PBEsol predicts that dimanganese boride(100) in I4/mcm (film thickness 10.0 Å) (remark: doubtful) has a specific surface energy of 4.11 J/m2.
r2SCAN+rVV10 predicts that the (10-10) surface of Ca3IrAl3Si2 in P-62m (11.8 Å film) has a specific surface energy of 1.24 J/m2.
r2SCAN+D3(BJ) gives Zn$_{4}$SSe$_{2}$Te(11$\bar{2}$0) in R3m (film thickness 8.0 Å) a specific surface energy of 0.47 J/m2.
PBEsol predicts that Mo$_{2}$V(001) in C2/m (film thickness 4.4 Å) has a specific surface energy of 3.09 J/m2.
HSE06 gives La$_{4}$SbSe$_{2}$S(110) in Imma (film thickness 9.1 Å) (remark: doubtful: it includes the strain energy of another functional's geometry) a specific surface energy of 0.47 J/m2.
WC predicts that stannous sulfide(100) in I4/m (film thickness 5.5 Å) (remark: doubtful: it includes the strain energy of another functional's geometry) has a specific surface energy of 0.11 J/m2.
PBEsol gives Al$_{3}$FeSc$_{4}$(110) in P4/mmm (film thickness 11.3 Å) a specific surface energy of 1.68 J/m2.
LDA (VWN) gives the (100) surface of Sc2Ru3In in Cmmm (8.8 Å film) (remark: doubtful: it includes the strain energy of another functional's geometry) a specific surface energy of 2.22 J/m2.